rev-vdW-DF2 run on α-cristobalite SiO2(101) with a single-silanol density of 4.9 nm⁻², band of the antisymmetric C-H stretch of CH3 bonded to O (2 modes per cell) at the reacting site after the step O-H* + Hf(MeCp)2Me(OMe) → O-Hf(MeCp)2(OMe)* + CH4, in-plane cell area of 1.6 nm² (remark: not checked against measurements; the product may have lower forms) finished: integrated IR absorption intensity per cell, polarised along the surface normal = 6.0 km/mol
PBEsol run on SnS-structured SnS in the monolayer limit, at +2% biaxial strain, in a form with the polar displacement turned along the zigzag axis, on the polar form's lattice (remark: not checked against measurements) finished: total energy minus that of the polar form = 6.15 meV per 4-atom cell
r²SCAN-D4//rev-vdW-DF2 run on solid In(C5H7O3)3 (C5H7O3 has SMILES COC(=O)C=C(C)[O-]), P-1 molecular solid, 2 f.u. in each primitive cell, hypothetical packing borrowed from the analogous aluminum compound (remark: the same calculation in rev-vdW-DF2 missed its lab check on differences between like compounds) finished: magnitude of the static lattice energy (vibrations neglected) = 132.2 kJ/mol, ΔH_sub(298 K) estimated as ΔE_static − 2RT = 127.2 kJ/mol, D4 vdW part of the vibrationless sublimation energy = 80.1 kJ/mol
LDA run on superlattice of alternating (111) layers of perovskite SrTiO3 and CaTiO3, 1 and 1 cation planes in turn, stress-free, space group Pmn21, pseudocubic axes a ≤ b ≤ c (remark: the same calculation in PBEsol on the r2SCAN+rVV10 structure missed its lab check) finished: clamped-ion permittivity ε∞,a = 6.32, ion-clamped dielectric constant along b = 6.30, high-frequency relative permittivity parallel to the c axis = 6.30
RPBE//rev-vdW-DF2 run on reaction Co(CO)4* → Co(CO)3* + CO* on Si-terminated CoSi2(111) precovered with 3.6 CO per nm², in-plane cell area 1.12 nm² (remark: the barrier may be far too high, as the top wasn't joined to the reactant; no saddle, as the path falls straight to the products) finished: barrier along the proposed path, relative to the adsorbed reactant = 0.46 eV, maximum energy along the proposed reaction path, relative to the gas-phase reactant = 0.24 eV
r²SCAN + Boltzmann transport with a constant relaxation time run on Nb2AlC MAX phase [P63/mmc], r2SCAN structure (remark: this method missed its lab check on Hall coefficients for a constant mean free path; so anisotropic that a polycrystal's value can lie far from the mean) finished: ordinary Hall effect (OHE) coefficient in a weak a-axis magnetic field at 295 K (negative for electrons) = -4.16 ×10⁻¹⁰ m³/C, low-field ordinary RH (295 K, H ∥ c) = -0.363 ×10⁻¹⁰ m³/C, ordinary RH at 295 K (low-field limit, directional average, negative if electron-like) = -2.89 ×10⁻¹⁰ m³/C
HISS run on Cl interstitial in 10:1:1 (In:Ga:Zn) amorphous In-Ga-Zn oxide, EF at the CBM, referenced to ½Cl2 (remark: a learned potential made the glass; not checked against measurements) finished: root-mean-square deviation of the formation energy from its site average, charge -1 = 0.45 eV
HSE06 run on hydrogen interstitial (H_i) in amorphous In-Zn oxide with In:Zn = 5:1, 174-atom cell, configuration 2 (remark: a learned potential made the glass; the activation energy is too high, to judge by measurements) finished: effective long-range hopping barrier with the deepest site as energy zero, charge +1 = 1.16 eV
ωB97M-V//ωB97X-D3(BJ) run on gaseous SiHMe(OEt)2, name: diethoxy(methyl)silane (DEMS) (remark: not checked against measurements) finished: ionization energy without geometry relaxation = 10.16 eV, adiabatic ionization potential = 9.41 eV
ωB97M-V//PBE0-D3(BJ) run on gas-phase reaction Zr(NiPr2)4 → Zr(NHiPr)(NiPr2)3 + propene (remark: not checked against measurements) finished: enthalpy of activation at 298 K (one step) = 269.9 kJ/mol, single-step barrier height in Gibbs free energy at 298 K and 1 bar = 272 kJ/mol, single-step barrier height in Gibbs free energy at 500 K and 1 bar = 273 kJ/mol, single-step barrier height in Gibbs free energy at 700 K and 1 bar = 274 kJ/mol
ωB97X-D3(BJ) run on gas-phase abstraction Rh(acac)3 + H → Rh(CH3C(O)CHC(CH2)O)(acac)2 + H2, acac: acetylacetonate finished: Hirshfeld partial charge on the Rh atom of the first product = 0.56 e, distance between the two newly bonded H atoms in the second product = 0.76 Å, Mayer bond index for the second product's new H-H bond = 1.00
DD-r²SCAN run on α-Al2O3 [R-3c], yttrium dopant on an aluminum site (Y_Al), lowest formation energy configuration for each q (remark: the supercell may bias an open shell's anisotropy; not checked against measurements) finished: minimum principal component of the elastic dipole tensor, charge state +1, Fermi level at the valence band maximum (positive for expansion) = 22.7 eV, intermediate principal component of the defect elastic dipole in charge state +1, Fermi energy at the valence-band maximum, positive for a defect that expands the host = 23.4 eV, largest eigenvalue of the defect force-dipole tensor at charge +1, with the Fermi level at the valence band edge (positive when the defect expands the lattice) = 28.5 eV
PBE0-D3(BJ) run on gas-phase reaction W(NtBu)2F2 → W(NtBu)2F + F finished: d(W-F) to the leaving ligand in the reactant = 1.872 Å, total Wiberg-Mayer bond order to the leaving ligand = 0.68, relaxed stretching force constant of the bond being broken = 436 N/m, Bader charge of the leaving ligand in the reactant = -0.68 e, De (frozen fragment geometries) = 590 kJ/mol
transition-state theory on r²SCAN+rVV10 run on bare ruthenium(0001), tricarbonyl(trimethylenemethane)ruthenium adsorbed on a full inhibitor layer of trichloro(propyl)silane (bound by Si(nPr)Cl3 → SiC3H7Cl* + 2 Cl*; 1.3 per nm²), A = 1.57 nm² per cell (remark: not checked against measurements; the inhibitors move aside, over an unknown barrier; with estimated vibrations) finished: Arrhenius E_des for intact molecular desorption at 250 °C = 1.43 eV, log10(A_des / s⁻¹) for molecular desorption at 250 °C = 18.2, common logarithm of k_des in s⁻¹ for the molecularly adsorbed species leaving intact at 150 °C = 1.2, common logarithm of k_des in s⁻¹ for the molecularly adsorbed species leaving intact at 250 °C = 4.4, common logarithm of k_des in s⁻¹ for the molecularly adsorbed species leaving intact at 350 °C = 6.6
r²SCAN on PBEsol geometries run on TaN [Fm-3m], random substitution of tantalum by silicon, 2.9 defects per 100 lattice sites, i.e. 6% of the Ta sublattice (remark: the perfect host distorts too) finished: density of states at the Fermi level = 0.29 states/(eV atom)
PBE0-D3(BJ)/SMD//B3LYP-D4 run on aqueous cleavage of the P-O bond of [P(O)(OH)2-OP(O)2(OH)]⁻ by water, pure water, 3 explicit water molecules added, direct reaction, no adduct formed (remark: this method missed its lab check) finished: free energy of activation ΔG_act (25 °C, max. rise from reactants or any prior minimum) = 124.2 kJ/mol, log10 of the Eyring rate constant per bond (s⁻¹) in pure water at 25 °C = -9.0